Simulation summary

With transition-state theory on r²SCAN+rVV10 (no better than guessing on published processes), we obtain for the initial uptake of tetrakis(dimethylamido)molybdenum after the inhibitor butanethiol (100 Pa; a layer with a one-molecule gap in each cell wherever it stays) on TiN(100) (bare) versus OH-terminated a-SiO2 at 4.1 per nm² (P_prec = 10 Pa) (remark: this method missed its lab check on sticking probabilities; first steps on ideal surfaces, not a film's selectivity; one patch of a glass that a learned potential made; the slab has a lower form; this approach missed its lab check on selectivity; uptake on SiO2 may be too high; uptake on TiN(100) is rough) a decimal log of the ratio of uptake rates on TiN(100) and on SiO2 at 150 °C of -48.4, a decimal log of the ratio of uptake rates on TiN(100) and on SiO2 at 250 °C of -41.2 and a decimal log of the ratio of uptake rates on TiN(100) and on SiO2 at 350 °C of -36.3.